DFT results

We ran r2SCAN on Mg$_{6}$Pt$_{2}$Sn (Immm, #71) and found that its average Mg Bader charge is 1.46 e, its average Pt Bader charge is -3.25 e and its average Sn Bader charge is -2.27 e. When CsKFe$_{2}$Cl$_{8}$ (C2/m, #12) is calculated with r2SCAN+U+rVV10, the average Cs Bader charge is 0.90 e, the average K Bader charge is 0.89 e, the average Fe Bader charge is 1.62 e and the average Cl Bader charge is -0.63 e.